{"formula": "aqueous Ti(OH)2F-OTi(OH)3 + H3PO4 reaction (Ti–O cleavage, TiO2 cluster model)", "case": "3 further explicit waters, etchant at 1 mol/L, a path on which the metal first binds the new group", "xc": "r2SCAN-D4/SMD//B3LYP-D4", "remark": "this method missed its lab check; the vibrations don't confirm a saddle; the metal has fewer neighbors than in many solids, so may react far more easily than its film; the metal may hold too few waters; ωB97M-V's barriers on metals are below measured ones; forms with a further bridge, which can be much lower, were left out", "Gibbs energy of activation at 25 °C taken as the largest increase from the reactants or any preceding minimum [kJ/mol]": 46.1, "log10 of the Eyring rate constant per bond (s⁻¹) at 25 °C and 1 M etchant": 4.7}
{"formula": "MgF2(110) slab", "case": "reaction Mg* + 2 F* + 2 Zn(C2H5)2(g) → Mg vacancy + Mg(C2H5)2(g) + 2 ZnF(C2H5)(g) at a top Mg atom (originally bonded to 5 F), 1.58 nm² cell", "xc": "RPBE//r2SCAN+rVV10", "remark": "r2SCAN+rVV10 missed its lab check on which materials etch", "ΔE_rxn per atom removed (overall reaction) [eV]": 6.19}
{"formula": "MoF6 on GaN(0001), top Ga atoms three-quarters OH-terminated and one-quarter H2O-terminated", "case": "coverage 0.95 per nm², intact", "xc": "r2SCAN+rVV10", "remark": "not checked against measurements; partly dissociated, with a bond stretched by over 18%; the slab has an unscreened polarization field; the surface is metastable, as it has a lower form; at best metastable, as a reacted form is lower in r2SCAN+rVV10; a bond of the surface opens", "adsorption energy (negative if bound) [eV]": -1.47}
{"formula": "organosilicate glass (SiCOH) with one methyl group to three Si (modelled as Si30C10O55H30)", "case": "reaction Si-CH3 + CH3OH → Si-OCH3 + CH4 of one molecule with one Si-CH3 bond, at one 1.83 Å bond picked as typical, with the attacked Si bonded to O at 1.61, O at 1.62, O at 1.64 and C at 1.83 Å, and the leaving C to 3 H and 1 Si at angles of 110°, 111° and 112° to the bond", "xc": "r2SCAN+rVV10", "remark": "this method missed its lab check on reaction energies; the glass is a bond-switching model", "free energy change of the reaction at 25 °C with the by-product evolved as gas and every gaseous species at 1 bar [eV]": -1.18, "free energy change of the reaction at 400 °C with the by-product evolved as gas and every gaseous species at 1 bar [eV]": -1.06, "free energy change of the reaction at 900 °C with the by-product evolved as gas and every gaseous species at 1 bar [eV]": -0.89}
{"formula": "inward diffusion of Cl at the Al-terminated γ-TiAl(110) surface", "case": "indices of the four-atom cell, 1.5 Cl atoms/nm², from its most stable site on the surface to that up to 2.15 Å deep", "xc": "RPBE + harmonic transition-state theory on rescaled rev-vdW-DF2 geometries and vibrations", "remark": "not checked against measurements; the saddle leads to a state with a displaced host atom", "decadic logarithm of the 200 °C rate coefficient in s⁻¹": -34.0, "decadic logarithm of the 300 °C rate coefficient in s⁻¹": -26.0, "decadic logarithm of the 400 °C rate coefficient in s⁻¹": -20.4}
{"formula": "m-ZrO2", "case": "La_Zr–F_O, charge +1, spin 1/2, on the O site with 3 Zr at a mean 2.09 Å, about C1 symmetry, nucleus: Zr with 7 O at 2.03 to 2.32 Å, 3.95 Å from the atom with the most spin", "xc": "PBEsol on HSE06 geometries", "remark": "a lower, rearranged state exists; the isotropic part is numerically unsure by about 3 MHz; the isotropic part lacks core polarization", "isotropic ⁹¹Zr HFCC [MHz]": -2.71}
{"formula": "monoclinic HfO2", "sg": "P21/c", "case": "Lu on Hf's site next to Zr on Hf's site, charge +1, spin 1, about C1 symmetry, nucleus: O with 1 Zr at 2.07 Å, 1 Hf at 2.10 Å, 1 O at 2.34 Å and 1 Lu at 2.43 Å, 2.95 Å from the atom with the most spin", "xc": "DD-PBE0 on HSE06 geometries", "isotropic ¹⁷O hyperfine constant A_iso [MHz]": -24.6, "¹⁷O anisotropic hfi parameter (A∥ − a)/2 [MHz]": -37.7, "¹⁷O quadrupole coupling constant [MHz]": -8.69, "site spin magnetisation (Voronoi-cell integration) [electrons]": 0.481}
{"formula": "GaAs", "sg": "F-43m", "case": "Se on As's site at the Ga core of the 30° Shockley partial, Burgers vector 1/6⟨112⟩, line along ⟨110⟩, glide plane (111), core structure: glide set, with its core atoms paired along the line, one defect per 16.0 Å of line", "xc": "HSE06 on r2SCAN geometries", "remark": "not checked against measurements", "equilibrium charge state q at the dislocation core for E_F = E_VBM + E_g/2 [e]": 1, "lowest-formation-energy charge state in the bulk crystal, E_F at midgap [e]": 1}
{"formula": "gas-phase dissociative electron attachment e⁻ + InCl2(hmds) → InCl(hmds)⁻ + Cl", "case": "hmds: bis(trimethylsilyl)amido", "xc": "r2SCAN-D4//ωB97X-D3(BJ)", "remark": "not checked against measurements", "thermochemical threshold E_th(0 K) [eV]": 0.97}
{"formula": "oxalic-acid wet-etch step cleaving the Ta-O bond of TaO(OH)2-OTaO(OH)2, a cluster representing Ta2O5, in water", "case": "3 further explicit waters, etchant at 1 mol/L, a path on which the metal first binds the new group", "xc": "PBE0-D3(BJ)/SMD//B3LYP-D4", "remark": "this method missed its lab check; includes the metal's uptake of water; the metal may hold too few waters; forms with a further bridge, which can be much lower, were left out", "ΔG(separated reactants → reactant complex) at 25 °C [kJ/mol]": -68.2, "Gibbs free energy of the first transition state (Ta-O bond formation) relative to the separated reactants at 25 °C [kJ/mol]": -61.9, "Gibbs free energy at 25 °C of intermediate Int1 (after the metal binds a new ligand other than water, before bond cleavage) referenced to the infinitely separated reactants [kJ/mol]": -91.0, "free energy of the second transition state (formation of the Ta–O bond) relative to the isolated reactants at 25 °C [kJ/mol]": -53.4, "G_rel of intermediate 2 after coordination of a new non-water ligand to the metal and before bond cleavage (25 °C, reference: separated reactants) [kJ/mol]": -129.9, "ΔG‡ of TS3 (step with 2 H transfers) with respect to the separated reactants at 25 °C [kJ/mol]": -71.8}
{"formula": "H abstraction from Ir(acac)3* by the Ir(100) surface to form Ir(CH3C(O)CHC(CH2)O)(acac)2* and H*", "case": "acac: acetylacetonate", "xc": "r2SCAN+rVV10//rev-vdW-DF2", "remark": "this method puts whole depositions too far uphill", "ΔE_rxn (species adsorbed separately) [eV]": -2.06}
{"formula": "rhombohedral AlLaO3", "sg": "R-3c", "case": "Zn interstitial migration, path: the lowest for long-range travel, charge +2", "xc": "DFT-r2SCAN", "remark": "rough, as the host's stress is far from linear; it may have changed its form; not checked against measurements", "E_m under [100] uniaxial stress at +1% strain (most favourable orientation) [eV]": 0.908}
{"formula": "β-Si3N4(0001) with 6.0 NH2 and 6.0 NH per nm²", "case": "reaction N-H* + N-SiHCl2* → (N)2SiHCl* + HCl (later ligand exchange; following N-H* + SiHCl3 → N-SiHCl2* + HCl; the grafted Si is bonded to one NH of the surface), 1.50 nm² cell", "xc": "HSE06-D3(BJ)//r2SCAN+rVV10", "remark": "r2SCAN+rVV10 missed its lab check on barriers; a higher saddle may lie on the way; the path ends above the lowest product, and the step's own rise may be far lower; the saddle covers only a later part of the step", "overall energy barrier including desorption (largest rise from any state to a later one) [eV]": 1.81}
{"formula": "the reaction NH2* + O* → NH* + OH* on Rh(100)", "xc": "RPBE//rev-vdW-DF2", "remark": "the barrier may be too low, as DFT didn't follow the whole path", "transition-state energy relative to the separately adsorbed reactants [eV]": 0.54}
{"formula": "Ta4N5", "sg": "I4/m", "case": "dissolved Y, rich limits set by the pure elements or spontaneous vacancies, ignoring other compounds", "xc": "RPBE on r2SCAN geometries", "remark": "not checked against measurements; this route is in doubt", "activation energy for interstitial diffusion at equilibrium under Ta-rich conditions, referenced to the most stable site [eV]": 5.33, "activation energy for interstitial diffusion at equilibrium under N-rich conditions, referenced to the most stable site [eV]": 7.10}
{"formula": "hydroxyl-terminated bixbyite Y2O3(111) with 3.1 bridging OH groups per square nanometer", "case": "O atom (in CHO2; bonded to C, and to 2 Y of the surface) of reacted HCOOH (split into CHO2 (on Y) and H (on O)), coverage 0.52 per nm²", "xc": "PBEsol ΔSCF on r2SCAN+rVV10 geometries", "remark": "not checked against measurements; other products may be lower", "ΔBE(O 1s) vs. O bonded to C in HCOOH(g) [eV]": -2.82}
{"formula": "homogeneous gas-phase protolytic reaction between NbCl5 and CH3CH2OH producing Nb(CH3CH2O)Cl4 and HCl", "xc": "PW6B95-D3(BJ)//ωB97X-D3(BJ)", "remark": "the same calculation in ωB97M-V missed its lab check on activation energies", "enthalpy of activation at 298 K (singlet pathway, from separated reactants) [kJ/mol]": -7.1}
{"formula": "a-In-Zn-O (cation ratio In:Zn = 1:1)", "case": "In atom (bonded to 5 O; 3.66 Å from the defect) at interstitial H (charge -1; as H on metal; nearest metals Zn at 1.7 Å, In at 1.9 Å, Zn at 2.9 Å, Zn at 3.3 Å and Zn at 3.4 Å)", "xc": "DFT-r2SCAN", "remark": "not checked against measurements; a learned potential made the glass; usually not the lowest form at this charge; includes a lasting rearrangement of the glass; without the cell's charged background, about 0.2 eV higher per unit of positive charge; with the core hole its sign may differ", "initial-state In 1s binding energy relative to the average for indium in the defect-free film [eV]": 0.09, "initial-state chemical shift of the In 1s XPS binding energy from the same atom's defect-free value [eV]": 0.18}
{"formula": "ZnO, layered hexagonal, buckling suppressed by constraint, Be dopant on 8.33% of cation sites", "case": "clamped to the wurtzite phase's (0001) plane at +2% biaxial strain, one quasi-random Zn44Be4O48 cell", "xc": "r2SCAN+rVV10", "ECN of Zn": 3.6, "average bond length l_av of Zn [Å]": 1.932, "ECN of Be": 3.0, "average bond length l_av of Be [Å]": 1.575, "ECN of O": 3.1, "average bond length l_av of O [Å]": 1.858}
{"formula": "4H-SiC", "sg": "P63mc", "case": "As on Si's site next to P on Si's site, in its lowest form at each charge", "xc": "DFT-HSE06", "remark": "not checked against measurements", "V_rel (q = 0) [Å^3]": 5.4, "formation energy sensitivity to equibiaxial tensile strain in the (001) plane for the defect with charge 0, ∂E_form/∂ε [meV/%]": -154, "strain derivative of the defect formation energy for uniaxial stress along [100] (tensile strain positive), charge state 0, minimum over defect orientations [meV/%]": -94, "strain derivative of the defect formation energy for uniaxial stress along [100] (tensile strain positive), charge state 0, maximum over defect orientations [meV/%]": 5}
{"formula": "rutile SnO2", "case": "N_O–N_O, charge +2, spin 1, about C1 symmetry, nucleus: Sn with 5 O at 2.01 to 2.08 Å and 1 N at 2.24 Å, 2.93 Å from the atom with the most spin", "xc": "DFT-HSE06", "remark": "the isotropic part lacks core polarization", "smallest-magnitude ¹¹⁹Sn A-tensor principal component [MHz]": -413, "intermediate-magnitude principal value of the ¹¹⁹Sn hyperfine tensor [MHz]": -414, "tin-119 hyperfine tensor eigenvalue with the largest absolute value [MHz]": -492}
{"formula": "O vacancy near the interface of orthorhombic Hf0.5Zr0.5O2(100) on amorphous Al2O3", "case": "3.9 Å into the amorphous Al2O3 from interface 2, at a site bonded to 3 Al", "xc": "TASK", "remark": "one site in one model; a nearby site is lower; a lower state of another sort isn't counted; includes a wider rearrangement of the stack; not converged with the cell's size; a lower structure may be missing; the same calculation in HSE06 missed its lab check", "(+2/0) charge transition level above the VBM of orthorhombic Hf0.5Zr0.5O2 [eV]": 3.64}
{"formula": "one Ni adatom on strained Ti(0001) (ε_xx = ε_yy = +3%)", "xc": "transition-state theory on r2SCAN+rVV10 with PBEsol's prefactor", "remark": "not checked against measurements; the adatom is metastable, as it's lower once it enters or rearranges the surface; only a scale, as the barrier is under 3 kT", "per-path rate constant for hopping in the lowest-barrier direction at 250 °C [s⁻¹]": 1.8e+11, "per-path rate constant for hopping in the lowest-barrier direction at 400 °C [s⁻¹]": 3.4e+11}
{"formula": "P42/nmc ZrO2 containing 3.12 cation% Mg, compensating O vacancies on 1.56% and further uncompensated O vacancies on 3.12% of the O sites", "case": "stress-free, one quasi-random Zr31MgO61 cell", "xc": "DFT-HSE06", "remark": "the same calculation in r2SCAN+rVV10 missed its lab check", "⟨ε^S⟩, static relative permittivity": 42.9, "lowest principal clamped static permittivity ε^S": 19.8, "ε_2^S (static, ε_1^S ≤ ε_2^S ≤ ε_3^S, principal values)": 45.6, "highest principal component of the static clamped-strain permittivity": 63.3}